monoclinic CdAl$_4$Sb$_2$As$_2$Se [Pm] | HSE06 (remark: doubtful: it includes the strain energy of another functional's geometry) | enthalpy of formation -0.5 eV per atom
HfZr2S6 [P-31m] | HSE06+D3 | unit cell dimension a 6.315 Å | c 6.012 Å | density 4.424 g/cm^3 | average nearest-neighbor distance 2.538 Å | average layer spacing d$_{avg}$ 6.012 Å
monoclinic Hf$_2$Mo$_3$Si$_4$ [P2$_1$/c], (010)-oriented surface, film thickness 10.0 Å | HSE06 | density of states N(E) averaged over approximately E$_F$ ± 0.2 eV 0.338 states/eV per atom
tetragonal Nb$_4$Mo$_5$ [I4/mmm] | PBEsol | V/N 16 A^3/atom
tetragonal YRu$_2$Ga$_2$B [P4/mmm], neutral ruthenium-on-gallium antisite, 24-atom supercell | PBEsol | density of states N(E) averaged over approximately E$_F$ ± 0.4 eV 0.491 states/eV per atom
tetragonal La$_4$AsTe$_7$ [P$\bar{4}$m2], neutral arsenic self-interstitial, relative to the pure elements, supercell of 24 atoms | LDA (remark: doubtful: it includes the strain energy of another functional's geometry) | energy of formation 2.6 eV
hexagonal Zr$_6$CoIn$_2$ [P$\bar{6}$2m] | PBEsol | enthalpy of formation -0.3 eV per atom
tetragonal Sc$_3$GeN [P4/mbm], (101)-oriented surface, film thickness 5.3 Å | r2SCAN | surface energy γ 1.7 J/m²
Zn3S2Te [Imm2], (100) surface, 9.9 Å film | MS1 | calculated lowest direct band-gap energy E$_{dir}$ 2.490 eV
tetragonal SrPdAl$_3$ [I4mm], (100)-oriented surface, film thickness 8.7 Å | r2SCAN+rVV10 | surface energy γ 1.2 J/m²
chi-WCo$_3$, bismuth substitutional on cobalt, 1-in-18 replacement | PBEsol | density of states N(E) averaged over approximately E$_F$ ± 0.4 eV 0.941 states/eV per atom | net spin magnetisation per cell 0.000 μ_B | maximum local spin moment 0.000 μ_B
monoclinic Ge$_2$S$_3$Se [Cm], arsenic substitutional on selenium, 1-in-6 replacement | r2SCAN+D3(BJ) | net spin magnetisation per cell 1 μ_B | maximum local spin moment 0.450 μ_B